First-principles data

We ran PBE on AgPt (P4/mmm) (remark: doubtful: the cell and its end members may not have kept one structure) and found that its alloy formation energy referenced to the Fm-3m phases of platinum and silver is 52.20 meV/atom. We ran PBE on the hexagonal Na<sub>3</sub>Sb (10-10) surface (13.9 Å thick) and found that its ⟨d<sub>NN</sub>⟩ is 3.004 Å, its slab thickness between the outermost nuclei is 12.25 Å and its min. internuclear distance is 2.877 Å.